Calculated properties

clean TiN(100) vs. a-SiO2 with 4.1 OH/nm², initial uptake of tetrakis(ethylmethylamido)hafnium with no inhibitor, precursor pressure at the surface 10 Pa by transition-state theory on optB88-vdW//r2SCAN+rVV10 (no better than guessing on published processes) (remark: r2SCAN+rVV10 missed its lab check on sticking probabilities; first steps on ideal surfaces, not a film's selectivity; one patch of a glass that a learned potential made; the slab has a lower form; this approach missed its lab check on selectivity; uptake on SiO2 may be too high; uptake on TiN(100) may be too high) → log₁₀ of the uptake selectivity ratio, TiN(100) over SiO2, at 150 °C 0.0, log₁₀ of the uptake selectivity ratio, TiN(100) over SiO2, at 250 °C 0.0, log₁₀ of the uptake selectivity ratio, TiN(100) over SiO2, at 350 °C -0.1